Calculations on Ti(NMe2)4 adsorbed on hydroxylated anatase TiO2(001), with 4.7 terminal OH per nm² (coverage 0.78 per nm², reacted: TiC8H25N4 (with H from the surface, on O)) with ωB97M-V//r2SCAN+rVV10 (remark: not checked against measurements; the real surface's reconstruction is left out; other products may be lower) yield a reactive adsorption energy from the gas (negative if exothermic) of -1.97 eV. Calculations on the reaction CH3N* → CH2N* + H* on Al-terminated Al3Ta(110) with RPBE//rev-vdW-DF2 yield an activation energy (Ea) relative to the adsorbed reactant state of 1.18 eV. With r2SCAN, we obtain for an O atom (bonded to 1 In, 1 Ga and 2 Zn at 1.81 to 2.58 Å) in amorphous form of InGaZnO₄ (defect-free, melt-quenched sample 3) (remark: such values missed their lab check; a learned potential made the glass) a C_Q (e²qQ/h) of ¹⁷O of -3.41 MHz and a η (EFG) of 0.29. With RPBE, we obtain for N diffusion along the Σ5 (210)[001] symmetric tilt grain boundary in fcc Rh (remark: the same calculation in r2SCAN missed its lab check) an energy change on segregation from the lowest-energy site in bulk Rh (negative if energetically favourable) of -1.05 eV.